r²SCAN run on Re on Ti's site in amorphous Ti42Si8N50, mean over sites (remark: not checked against measurements; a learned potential made the glass; the electronic state varies in some hops; other atoms move most in some hops; sites were chosen for an easy hop of the host's atom) finished: activation energy of the vacancy hop relative to Ti's own (barrier difference less binding) = 0.41 eV
RPBE on r2SCAN geometries run on Pt substituting for Ti in amorphous Ru50Ti50, mean over sites (remark: the same calculation in r2SCAN missed its lab check; a learned potential made the glass; only 1 site gave a value; sites were chosen for an easy hop of the host's atom) finished: activation energy of the vacancy hop relative to Ti's own (barrier difference less binding) = 0.05 eV